DFT results

Q: What does DFT-r2SCAN give for the 119Sn Mössbauer resonance in tetragonal MnSn2O6 (P42/mnm)?
A: The δ(Sn) relative to CaSnO3 or SnO2 is 0.09 mm/s, the Sn quadrupole splitting is -0.46 mm/s, the principal EFG component Vzz at the Sn site is 4.97 ×10²¹ V/m² and the asymmetry parameter of the electric field gradient at Sn is 0.84.

Q: What does DFT-r2SCAN give for the 119Sn Mössbauer resonance in hexagonal CaPdSn (P-62m)?
A: The δ(Sn) relative to CaSnO3 or SnO2 is 1.87 mm/s, the Sn quadrupole splitting is -0.74 mm/s, the principal EFG component Vzz at the Sn site is 8.89 ×10²¹ V/m² and the asymmetry parameter of the electric field gradient at Sn is 0.23.

Task: estimate the DFT-r2SCAN result for the 119Sn Mössbauer resonance in monoclinic SnNbF6 (C2/m).
Answer: δ(Sn) relative to CaSnO3 or SnO2 4.66 mm/s, Sn quadrupole splitting -0.23 mm/s, principal EFG component Vzz at the Sn site 2.45 ×10²¹ V/m² and asymmetry parameter of the electric field gradient at Sn 0.89

Q: What does DFT-r2SCAN give for the 119Sn Mössbauer resonance in tetragonal NiRh4Zn2Sn (P4/mmm)?
A: The δ(Sn) relative to CaSnO3 or SnO2 is 1.27 mm/s, the Sn quadrupole splitting is -0.05 mm/s, the principal EFG component Vzz at the Sn site is 0.59 ×10²¹ V/m² and the asymmetry parameter of the electric field gradient at Sn is 0.00.

Q: What does DFT-r2SCAN give for the 119Sn Mössbauer resonance in hexagonal GdCuSn (P63mc)?
A: The δ(Sn) relative to CaSnO3 or SnO2 is 1.70 mm/s, the Sn quadrupole splitting is -0.65 mm/s, the principal EFG component Vzz at the Sn site is 7.79 ×10²¹ V/m² and the asymmetry parameter of the electric field gradient at Sn is 0.02.

Task: estimate the r2SCAN+rVV10 result for the 119Sn Mössbauer resonance in orthorhombic Na2InSnCl5 (Cmc21).
Answer: δ(Sn) relative to CaSnO3 or SnO2 4.08 mm/s, Sn quadrupole splitting 0.63 mm/s, principal EFG component Vzz at the Sn site -7.54 ×10²¹ V/m² and asymmetry parameter of the electric field gradient at Sn 0.21

Q: What does DFT-r2SCAN give for the 119Sn Mössbauer resonance in orthorhombic MgNiSn2 (Cmmm)?
A: The δ(Sn) relative to CaSnO3 or SnO2 is 1.97 mm/s, the Sn quadrupole splitting is 1.01 mm/s, the principal EFG component Vzz at the Sn site is -12.1 ×10²¹ V/m² and the asymmetry parameter of the electric field gradient at Sn is 0.13.

Task: estimate the DFT-r2SCAN result for the 119Sn Mössbauer resonance in rhombohedral Zr2SnN (R-3m).
Answer: δ(Sn) relative to CaSnO3 or SnO2 2.05 mm/s, Sn quadrupole splitting 2.45 mm/s, principal EFG component Vzz at the Sn site -29.6 ×10²¹ V/m² and asymmetry parameter of the electric field gradient at Sn 0.00